First-principles data

## Mg2OS [Pmmn], electron transport
HSE06 + SOC results
Seebeck coefficient at 600 K (doping 1e+18 per cm³): -537 μV/K
Seebeck coefficient at 600 K (doping 1e+19 per cm³): -340 μV/K
Seebeck coefficient at 600 K (doping 1e+20 per cm³): -160 μV/K
Seebeck coefficient at 600 K (doping 1e+21 per cm³): -52 μV/K

## Sc2Te3 [R-3], electron transport
r²SCAN + SOC results
remark: The undoped crystal's own electrons and holes change the coefficient by 10 μV/K or more up to 10¹⁹ per cm³ at 300 K, up to 10²⁰ at 600 K and up to 10²⁰ at 900 K, and the second set's often at heavier doping and lower temperature too. Those values, of which some even have their sign reversed, hang on the gap, and on giving electrons and holes the same relaxation time. r2SCAN usually makes a gap too narrow. HSE06 gives these bands a gap of 0.56 eV
Seebeck coefficient at 600 K (doping 1e+18 per cm³): 111 μV/K
Seebeck coefficient at 600 K (doping 1e+19 per cm³): 28 μV/K
Seebeck coefficient at 600 K (doping 1e+20 per cm³): -278 μV/K
Seebeck coefficient at 600 K (doping 1e+21 per cm³): -122 μV/K

## CaThBr6 [Pmma], holes
HSE06 + SOC results
Seebeck coefficient at 600 K (doping 1e+18 per cm³): 609 μV/K
Seebeck coefficient at 600 K (doping 1e+19 per cm³): 412 μV/K
Seebeck coefficient at 600 K (doping 1e+20 per cm³): 219 μV/K
Seebeck coefficient at 600 K (doping 1e+21 per cm³): 68 μV/K

## Lu2Si2O7 [P43212], electron transport
HSE06 + SOC results
Seebeck coefficient at 600 K (doping 1e+18 per cm³): -482 μV/K
Seebeck coefficient at 600 K (doping 1e+19 per cm³): -287 μV/K
Seebeck coefficient at 600 K (doping 1e+20 per cm³): -116 μV/K

## Ga2Al4O9 [P-3c1], electron transport
HSE06 + SOC results
Seebeck coefficient at 600 K (doping 1e+18 per cm³): -455 μV/K
Seebeck coefficient at 600 K (doping 1e+19 per cm³): -261 μV/K
Seebeck coefficient at 600 K (doping 1e+20 per cm³): -101 μV/K

## Zr2Pd2InSb [I-42d], electron transport
r²SCAN + SOC results
remark: The undoped crystal's own electrons and holes change the coefficient by 10 μV/K or more up to 10¹⁸ per cm³ at 600 K and up to 10¹⁹ at 900 K, and the second set's often at heavier doping and lower temperature too. Those values hang on the gap, and on giving electrons and holes the same relaxation time. HSE06 gives these bands a gap of 0.63 eV
Seebeck coefficient at 600 K (doping 1e+18 per cm³): -360 μV/K
Seebeck coefficient at 600 K (doping 1e+19 per cm³): -439 μV/K
Seebeck coefficient at 600 K (doping 1e+20 per cm³): -254 μV/K
Seebeck coefficient at 600 K (doping 1e+21 per cm³): -88 μV/K

## normal spinel Mg2TiO4, holes
r²SCAN + SOC results
Seebeck coefficient at 600 K (doping 1e+18 per cm³): 889 μV/K
Seebeck coefficient at 600 K (doping 1e+19 per cm³): 690 μV/K
Seebeck coefficient at 600 K (doping 1e+20 per cm³): 492 μV/K
Seebeck coefficient at 600 K (doping 1e+21 per cm³): 295 μV/K

## AgSc(SeO4)2 [C2/m], holes
r²SCAN + SOC results
remark: The holes are so heavy that they may hop rather than move in bands, which the calculation assumes
Seebeck coefficient at 600 K (doping 1e+18 per cm³): 782 μV/K
Seebeck coefficient at 600 K (doping 1e+19 per cm³): 583 μV/K
Seebeck coefficient at 600 K (doping 1e+20 per cm³): 385 μV/K
Seebeck coefficient at 600 K (doping 1e+21 per cm³): 185 μV/K

## VO(PO4) [P4/n], holes
r²SCAN + SOC results
remark: The holes are so heavy that they may hop rather than move in bands, which the calculation assumes
Seebeck coefficient at 600 K (doping 1e+18 per cm³): 891 μV/K
Seebeck coefficient at 600 K (doping 1e+19 per cm³): 693 μV/K
Seebeck coefficient at 600 K (doping 1e+20 per cm³): 494 μV/K
Seebeck coefficient at 600 K (doping 1e+21 per cm³): 295 μV/K

## NbRuP [Pnma], holes
r²SCAN + SOC results
remark: The undoped crystal's own electrons and holes change the coefficient by 10 μV/K or more up to 10²¹ per cm³ at 300 K, up to 10²¹ at 600 K and up to 10²¹ at 900 K, and the second set's often at heavier doping and lower temperature too. Those values, of which some even have their sign reversed, hang on the overlap, and on giving electrons and holes the same relaxation time. r2SCAN can close a real gap. HSE06 gives these bands no gap
Seebeck coefficient at 600 K (doping 1e+18 per cm³): -9 μV/K
Seebeck coefficient at 600 K (doping 1e+19 per cm³): -9 μV/K
Seebeck coefficient at 600 K (doping 1e+20 per cm³): -8 μV/K
Seebeck coefficient at 600 K (doping 1e+21 per cm³): -1 μV/K

## rock-salt AgBr, electron transport
r²SCAN + SOC results
Seebeck coefficient at 600 K (doping 1e+18 per cm³): -388 μV/K
Seebeck coefficient at 600 K (doping 1e+19 per cm³): -199 μV/K
Seebeck coefficient at 600 K (doping 1e+20 per cm³): -63 μV/K

## Sr2ZnPN [P21/m], electron transport
HSE06 + SOC results
Seebeck coefficient at 600 K (doping 1e+18 per cm³): -671 μV/K
Seebeck coefficient at 600 K (doping 1e+19 per cm³): -472 μV/K
Seebeck coefficient at 600 K (doping 1e+20 per cm³): -276 μV/K
Seebeck coefficient at 600 K (doping 1e+21 per cm³): -99 μV/K

## C10H16Ag2I4N4 [P-1], electron transport
r²SCAN + SOC results
Seebeck coefficient at 600 K (doping 1e+18 per cm³): -678 μV/K
Seebeck coefficient at 600 K (doping 1e+19 per cm³): -479 μV/K
Seebeck coefficient at 600 K (doping 1e+20 per cm³): -283 μV/K
Seebeck coefficient at 600 K (doping 1e+21 per cm³): -92 μV/K

## Ta9VO25 [I-4], holes
HSE06 + SOC results
remark: The holes are so heavy that they may hop rather than move in bands, which the calculation assumes
Seebeck coefficient at 600 K (doping 1e+18 per cm³): 782 μV/K
Seebeck coefficient at 600 K (doping 1e+19 per cm³): 584 μV/K
Seebeck coefficient at 600 K (doping 1e+20 per cm³): 387 μV/K
Seebeck coefficient at 600 K (doping 1e+21 per cm³): 202 μV/K

## half-Heusler ScPtSb, holes
r²SCAN + SOC results
remark: The undoped crystal's own electrons and holes change the coefficient by 10 μV/K or more up to 10¹⁸ per cm³ at 600 K and up to 10¹⁹ at 900 K, and the second set's often at heavier doping and lower temperature too. Those values hang on the gap, and on giving electrons and holes the same relaxation time. HSE06 gives these bands a gap of 0.79 eV
Seebeck coefficient at 600 K (doping 1e+18 per cm³): 463 μV/K
Seebeck coefficient at 600 K (doping 1e+19 per cm³): 327 μV/K
Seebeck coefficient at 600 K (doping 1e+20 per cm³): 152 μV/K
Seebeck coefficient at 600 K (doping 1e+21 per cm³): 53 μV/K

## 6H-ZnSe [P63mc], electron transport
HSE06 + SOC results
Seebeck coefficient at 600 K (doping 1e+18 per cm³): -328 μV/K
Seebeck coefficient at 600 K (doping 1e+19 per cm³): -150 μV/K
Seebeck coefficient at 600 K (doping 1e+20 per cm³): -41 μV/K